Calculated properties

Formula; Case; Functional; Remark; Result
SiO2-capped Si0.75Ge0.25(001) pseudomorphically strained to silicon; "Ge vacancy (charge 0; 2.1 Å into the Si0.75Ge0.25 from the interface; nearest its centre are Si at 0.8 Å, Si at 2.1 Å and O at 2.2 Å) in a stack"; PBEsol on HSE06 geometries; "atoms' shifts narrowly missed their lab check; one small model of the interface; the alloy is an ordered stand-in"; "defect-induced initial-state Si 2p CLS of a single atom at 3.3 Å from the centre of the defect 0.10 eV; change in Si 2p binding energy on introducing the defect (initial-state model, single-atom value, 3rd highest among 3 kinds of site 3.7 Å from the defect centre) -0.06 eV; defect-induced chemical shift of the silicon 2p binding energy (initial state, one atom, 2nd highest value among 3 environments at 3.7 Å from the defect centre) 0.04 eV; defect-induced Si 2p XPS binding energy shift in the initial-state approximation for the one atom of the highest-valued of 3 types located 3.7 Å from the center of the defect 0.32 eV; defect-induced initial-state Si 2p CLS of a single atom at 3.8 Å from the centre of the defect 0.56 eV; defect-induced Si 2p XPS binding energy shift in the initial-state approximation for the one atom of the lower-valued of 2 types located 3.9 Å from the center of the defect -0.27 eV"
SiO2 on Si(001) (model 2); "interstitial H (charge 0; spin moment 1 μB; 0.1 Å into the Si from the interface; nearest its centre are H at 0.0 Å, Si at 1.5 Å and Si at 2.3 Å) in a stack"; PBEsol on HSE06 geometries; "atoms' shifts narrowly missed their lab check; one small model of the interface"; "defect-induced initial-state Si 2p binding-energy shift for one atom 3.8 Å from the defect center (higher-valued of 2 site types at that distance) 0.12 eV; defect-induced initial-state O 1s CLS of a single atom at 3.8 Å from the centre of the defect -0.04 eV; defect-induced initial-state Si 2p CLS of a single atom at 3.9 Å from the centre of the defect -0.08 eV"
model 3 of the polar SiO2/4H-SiC interfaces; "interstitial H (charge +1; 4.5 Å into the 4H-SiC from the interface at the Si face (0001) of 4H-SiC; nearest its centre are H at 0.0 Å, C at 1.1 Å and Si at 1.8 Å) in a stack"; PBEsol on HSE06 geometries; "atoms' shifts narrowly missed their lab check; one small model of the interface"; "defect-induced initial-state Si 2p CLS of a single atom at 2.5 Å from the centre of the defect 0.48 eV; defect-induced initial-state C 1s CLS of a single atom at 2.5 Å from the centre of the defect 0.47 eV; defect-induced initial-state C 1s CLS of a single atom at 2.6 Å from the centre of the defect 0.55 eV; defect-induced initial-state Si 2p CLS of a single atom at 2.8 Å from the centre of the defect 0.43 eV; defect-induced initial-state Si 2p CLS of a single atom at 2.9 Å from the centre of the defect 0.42 eV; defect-induced initial-state Si 2p CLS of a single atom at 3.0 Å from the centre of the defect 0.96 eV"
HfO2/SiO2 on Si0.75Ge0.25(001) strained to Si; "Si dangling bond (backed by two Ge and one O) with added Br (charge 0; 0.6 Å into the amorphous SiO2 from the Si0.75Ge0.25/SiO2 interface at the channel's lower face; nearest its centre are Br at 1.1 Å, Si at 1.1 Å and O at 2.2 Å) in a stack"; PBEsol on HSE06 geometries; "atoms' shifts narrowly missed their lab check; one small model of the interface; the alloy is an ordered stand-in"; "defect-induced initial-state Si 2p CLS of a single atom at 3.8 Å from the centre of the defect 0.01 eV; defect-induced initial-state Si 2p CLS of a single atom at 3.9 Å from the centre of the defect 0.02 eV; defect-induced initial-state O 1s CLS of a single atom at 3.9 Å from the centre of the defect -0.07 eV; defect-induced initial-state O 1s CLS of a single atom at 4.0 Å from the centre of the defect -0.01 eV; defect-induced initial-state Si 2p CLS of a single atom at 4.2 Å from the centre of the defect -0.06 eV; defect-induced initial-state O 1s CLS of a single atom at 4.3 Å from the centre of the defect -0.04 eV"
SiO2/Si3N4; "Si dangling bond (backed by three N) with Al in place of the Si (charge 0; 1.8 Å into the amorphous Si3N4 from the interface; nearest its centre are Al at 0.0 Å, N at 1.8 Å and N at 1.8 Å) in a stack"; PBEsol on HSE06 geometries; "atoms' shifts narrowly missed their lab check; one small model of the interface"; "defect-induced Si 2p XPS binding energy shift in the initial-state approximation for the one atom of the lower-valued of 2 types located 3.2 Å from the center of the defect -0.21 eV; defect-induced initial-state Si 2p binding-energy shift for one atom 3.2 Å from the defect center (higher-valued of 2 site types at that distance) -0.14 eV; defect-induced initial-state N 1s CLS of a single atom at 3.3 Å from the centre of the defect 0.02 eV; defect-induced O 1s XPS binding energy shift in the initial-state approximation, averaged over 2 atoms located 3.4 Å from the center of the defect 0.01 eV; defect-induced initial-state N 1s CLS of a single atom at 3.4 Å from the centre of the defect 0.02 eV; defect-induced initial-state N 1s CLS of a single atom at 3.6 Å from the centre of the defect -0.01 eV"
Hf0.5Zr0.5O2/SiO2 on Si(001); "Si dangling bond (backed by three Si) (charge -1; 0.2 Å into the Si from the Si/SiO2 interface at the channel's upper face; nearest its centre are Si at 0.0 Å, Si at 2.4 Å and Si at 2.4 Å) in a stack"; PBEsol on HSE06 geometries; "atoms' shifts narrowly missed their lab check; one small model of the interface"; "defect-induced initial-state Si 2p CLS of a single atom at 0.0 Å from the centre of the defect -0.99 eV; defect-induced Si 2p XPS binding energy shift in the initial-state approximation for the one atom of the lower-valued of 2 types located 2.4 Å from the center of the defect -0.53 eV; initial-state ΔBE(Si 2p) due to the defect (avg. of 2 atoms, higher ΔBE of 2 site types 2.4 Å from defect center) -0.42 eV; defect-induced initial-state O 1s CLS of a single atom at 3.4 Å from the centre of the defect -0.45 eV; defect-induced initial-state Si 2p CLS of a single atom at 3.7 Å from the centre of the defect -0.37 eV; defect-induced initial-state Si 2p CLS of a single atom at 3.8 Å from the centre of the defect -0.37 eV"
SiO2/GaN(1-100); "O vacancy (charge +2; 5.5 Å into the amorphous SiO2 from the interface; nearest its centre are Si at 2.0 Å, O at 2.4 Å and O at 2.4 Å) in a stack"; PBEsol on HSE06 geometries; "atoms' shifts narrowly missed their lab check; one small model of the interface"; "defect-induced initial-state Si 2p CLS of a single atom at 2.0 Å from the centre of the defect 3.03 eV; change in O 1s binding energy on introducing the defect (initial-state model, single-atom value, 3rd highest among 3 kinds of site 2.4 Å from the defect centre) 1.65 eV; defect-induced chemical shift of the oxygen 1s binding energy (initial state, one atom, 2nd highest value among 3 environments at 2.4 Å from the defect centre) 2.16 eV; defect-induced O 1s XPS binding energy shift in the initial-state approximation for the one atom of the highest-valued of 3 types located 2.4 Å from the center of the defect 2.86 eV; defect-induced initial-state O 1s CLS of a single atom at 2.5 Å from the centre of the defect 2.74 eV; defect-induced initial-state Si 2p CLS of a single atom at 2.7 Å from the centre of the defect 2.56 eV"
(001) silicon with ZrO2 over an interlayer of SiO2; "Si dangling bond (backed by three Si) (charge 0; spin moment 1 μB; 0.6 Å into the Si from the Si/SiO2 interface at the channel's upper face; nearest its centre are Si at 0.0 Å, Si at 2.3 Å and Si at 2.4 Å) in a stack"; PBEsol on HSE06 geometries; "atoms' shifts narrowly missed their lab check; one small model of the interface"; "defect-induced initial-state Si 2p CLS of a single atom at 3.7 Å from the centre of the defect 0.01 eV; defect-induced initial-state Si 2p CLS of a single atom at 3.8 Å from the centre of the defect 0.01 eV; defect-induced initial-state Si 2p CLS of a single atom at 3.9 Å from the centre of the defect 0.02 eV; defect-induced initial-state O 1s CLS of a single atom at 4.0 Å from the centre of the defect 0.01 eV; defect-induced Si 2p XPS binding energy shift in the initial-state approximation, averaged over 4 atoms located 4.1 Å from the center of the defect 0.01 eV; defect-induced initial-state O 1s CLS of a single atom at 4.2 Å from the centre of the defect 0.00 eV"
pseudomorphic Si0.5Ge0.5/Si(001); "Ge vacancy (charge -2; 0.7 Å into the Si0.5Ge0.5 from the interface; nearest its centre are Si at 1.0 Å, Si at 2.1 Å and Si at 2.1 Å) in a stack"; PBEsol on HSE06 geometries; "atoms' shifts narrowly missed their lab check; one small model of the interface"; "defect-induced Si 2p XPS binding energy shift in the initial-state approximation, averaged over 2 atoms located 3.7 Å from the center of the defect -0.23 eV; defect-induced initial-state Ge 2p CLS of a single atom at 3.7 Å from the centre of the defect -0.31 eV; defect-induced Si 2p XPS binding energy shift in the initial-state approximation, averaged over 2 atoms located 3.8 Å from the center of the defect -0.46 eV; defect-induced Si 2p XPS binding energy shift in the initial-state approximation, averaged over 2 atoms located 3.9 Å from the center of the defect -0.51 eV; defect-induced initial-state Ge 2p CLS of a single atom at 3.9 Å from the centre of the defect -0.44 eV; defect-induced initial-state Si 2p CLS of a single atom at 4.0 Å from the centre of the defect -0.49 eV"